Simulation summary

[r2SCAN] Co2InY6 in No. 71: plasma energy ħω_p = 1.53 eV, rms Fermi velocity ⟨v_F²⟩^(1/2) = 1.84 ×10⁵ m/s, product of resistivity and mean free path = 42.0 ×10⁻¹⁶ Ω m², ħω_p,min = 1.28 eV, max. plasma freq. = 1.74 eV, electrical resistivity times electron mean free path (ρ·λ) for transport along the best axis = 34.3 ×10⁻¹⁶ Ω m²
[r2SCAN] GePd2Sc2 in No. 15: ρ × λ (worst axis) = 35.5 ×10⁻¹⁶ Ω m²
[r2SCAN] Ga4In2Sn3 in No. 12: theoretical E_gap = 0.00 eV
[r2SCAN+rVV10] C18H24CuN2O12 in No. 2: G = 7.6 GPa, E = 20.3 GPa, negative ratio of transverse to axial strain = 0.35, density = 1.75 g cm⁻³, bulk modulus B = 16.8 GPa, Ranganathan–Ostoja-Starzewski anisotropy index = 9.1